DFT results

According to r2SCAN, Mo3Rh in Pm-3n has a crystallographic density Dx of 10.66 g cm⁻³, an average distance from each atom to its closest neighbor of 2.551 angstrom, an a of 4.955 angstrom and a mean bond length between the Mo site and its 14 nearest neighbours of 2.879 angstrom.

At the r²SCAN+D3(BJ) level, TaNTe in R-3m shows a crystallographic density Dx of 9.613 g cm⁻³, an average distance from each atom to its closest neighbor of 2.359 angstrom, an a of 3.532 angstrom, a lattice constant c of 30.94 angstrom and a mean bond length between the Te site and its 3 nearest neighbours of 2.894 angstrom.

At the r2SCAN level, K3BAsP in Cc shows a crystallographic density Dx of 2.157 g cm⁻³, an average distance from each atom to its closest neighbor of 2.475 angstrom, an a of 9.473 angstrom, a lattice parameter b of 8.973 angstrom, a lattice constant c of 9.104 angstrom and a lattice angle β of the conventional cell of 111.4 degrees.

At the r2SCAN level, ordered Sr2NCl0.5I0.5 in R-3m shows a crystallographic density Dx of 4.474 g cm⁻³, an average distance from each atom to its closest neighbor of 2.806 angstrom, an a of 3.959 angstrom, a lattice constant c of 44.36 angstrom and a mean bond length between the Sr site and its 3 nearest neighbours of 2.644 angstrom.

At the r²SCAN+rVV10 level, ordered W0.5Mo0.5Te0.5Se1.5 in Pm shows a crystallographic density Dx of 8.097 g cm⁻³, an average distance from each atom to its closest neighbor of 2.561 angstrom, an a of 5.815 angstrom, a lattice parameter b of 3.363 angstrom, a lattice constant c of 13.52 angstrom and a lattice angle β of the conventional cell of 90.02 degrees.

According to PBEsol, Pb3Zn2SeSTe3 in Cm has a crystallographic density Dx of 6.808 g cm⁻³, an average distance from each atom to its closest neighbor of 2.656 angstrom, an a of 16.52 angstrom, a lattice parameter b of 4.152 angstrom, a lattice constant c of 10.92 angstrom and a lattice angle β of the conventional cell of 125.7 degrees.

According to r2SCAN, LaPtTe in P-6m2 has a crystallographic density Dx of 10.03 g cm⁻³, an average distance from each atom to its closest neighbor of 2.883 angstrom, an a of 4.561 angstrom, a lattice constant c of 4.244 angstrom and a mean bond length between the Pt site and its 3 nearest neighbours of 2.633 angstrom.

According to r2SCAN, PtRh2Al4 in Cmmm has a crystallographic density Dx of 8.110 g cm⁻³, an average distance from each atom to its closest neighbor of 2.567 angstrom, an a of 5.801 angstrom, a lattice parameter b of 8.525 angstrom, a lattice constant c of 4.213 angstrom and a mean bond length between the Pt site and its 12 nearest neighbours of 2.716 angstrom.

At the r2SCAN level, IrRhCdGa in F-43m shows a crystallographic density Dx of 13.21 g cm⁻³, an average distance from each atom to its closest neighbor of 2.691 angstrom, an a of 6.214 angstrom and a mean bond length between the Cd site and its 8 nearest neighbours of 2.691 angstrom.

At the r2SCAN level, HfNb2C2N in P3m1 shows a crystallographic density Dx of 9.710 g cm⁻³, an average distance from each atom to its closest neighbor of 2.227 angstrom, an a of 3.195 angstrom, a lattice constant c of 7.784 angstrom and a mean bond length between the Nb site and its 6 nearest neighbours of 2.255 angstrom.

At the r2SCAN level, VRe in Pm-3m shows a crystallographic density Dx of 14.26 g cm⁻³, an average distance from each atom to its closest neighbor of 2.618 angstrom, an a of 3.023 angstrom and a mean bond length between the Re site and its 8 nearest neighbours of 2.618 angstrom.

At the HSE06+D3 level, PbCl4 in I-42m shows a crystallographic density Dx of 3.321 g cm⁻³, an average distance from each atom to its closest neighbor of 2.378 angstrom, an a of 5.601 angstrom, a lattice constant c of 11.13 angstrom and a mean bond length between the Pb site and its 4 nearest neighbours of 2.378 angstrom.

At the r2SCAN level, Sr2RuRhFe2Si4 in C222 shows a crystallographic density Dx of 5.705 g cm⁻³, an average distance from each atom to its closest neighbor of 2.502 angstrom, an a of 5.816 angstrom, a lattice parameter b of 10.39 angstrom, a lattice constant c of 5.813 angstrom and a mean bond length between the Rh site and its 4 nearest neighbours of 2.327 angstrom.

At the r2SCAN level, Li6AsO5I in F-43m shows a crystallographic density Dx of 3.436 g cm⁻³, an average distance from each atom to its closest neighbor of 1.955 angstrom and an a of 8.551 angstrom.

According to r2SCAN, Ti3NbC2N2 in Pmm2 has a crystallographic density Dx of 5.692 g cm⁻³, an average distance from each atom to its closest neighbor of 2.189 angstrom, an a of 2.743 angstrom, a lattice parameter b of 2.975 angstrom, a lattice constant c of 10.31 angstrom and a mean bond length between the Ti site and its 6 nearest neighbours of 2.192 angstrom.

At the r2SCAN level, Sc2Ir3Ga in R-3m shows a crystallographic density Dx of 12.40 g cm⁻³, an average distance from each atom to its closest neighbor of 2.619 angstrom, an a of 5.407 angstrom, a lattice constant c of 11.68 angstrom and a mean bond length between the Sc site and its 16 nearest neighbours of 3.083 angstrom.